Calculated properties

According to DFT-PBEsol, MgAuF4 (P21/c, #14) has an average DOS within approximately ±0.4 eV of the Fermi level of 0.289 states/eV per atom.
At the HLE17 level, full-Heusler MnFe2Ge shows an average DOS within approximately ±0.2 eV of the Fermi level of 1.182 states/eV per atom, a ⟨v_F⟩ of 2.460 10⁵ m/s, a near-E_F spin polarization of -65.71 % and a highest spin moment of any atom of 3.091 μ_B.
According to hybrid DFT (HSE06), MnPbF6 (P-1, #2) (cell parameters taken from MnSnF6) has a total magnetic moment per atom of 0.00 μB per atom.
According to DFT (LDA), Hf3Zn2Ga (P-3m1, #164) has a cell volume per atom of 16.9 A^3/atom.
According to DFT-PBEsol, KBe4As3 (P4/mmm, #123) has a directionally averaged hole effective mass (harmonic mean) of 0.250 m₀, a polycrystalline shear modulus in the Voigt-Reuss-Hill approximation of 30.74 GPa, a Hill Young's modulus E_H of 76.00 GPa, an elastic stiffness coefficient c11 of 142.0 GPa and an elastic stiffness coefficient c12 of 5.32 GPa.
At the LDA (VWN) level, CoPdAs (F-43m, #216) (cell parameters taken from RuPdAs) shows a total magnetic moment per atom of 0.00 μB per atom.
At the DFT (r2SCAN) level, EuCuGe3 (I4mm) shows an average DOS within approximately ±0.2 eV of the Fermi level of 0.331 states/eV per atom, a near-E_F spin polarization of 41.90 % and a highest spin moment of any atom of 6.887 μ_B.
According to DFT (r2SCAN), ScAu5 (F-43m, #216) (cell parameters taken from YAu5) has an average DOS within approximately ±0.2 eV of the Fermi level of 0.605 states/eV per atom.
At the DFT-PBEsol level, LiTaOsGe (F-43m, #216) (remark: without LO-TO splitting) shows a highest-frequency Γ mode without LO–TO splitting of 432 1/cm.
According to DFT (r2SCAN), RbCa2Cl5 (Immm, #71) (+1.2% [010]/[100] shear strain) (remark: without LO-TO splitting) has a highest-frequency Γ mode without LO–TO splitting of 256 1/cm.
According to MACE-MPA-0 (machine-learned potential), Ir2PtCuAl4 (C222) (remark: without LO-TO splitting) has a highest-frequency Γ mode without LO–TO splitting of 424 1/cm.
At the DFT-PBEsol level, ScTi3Ag4 (I4mm) shows an average DOS within approximately ±0.2 eV of the Fermi level of 0.682 states/eV per atom, a polycrystalline shear modulus in the Voigt-Reuss-Hill approximation of 51.47 GPa, a Hill Young's modulus E_H of 134.8 GPa, an elastic stiffness coefficient c11 of 204.5 GPa, an elastic stiffness coefficient c12 of 47.29 GPa and an elastic stiffness coefficient c13 of 102.3 GPa.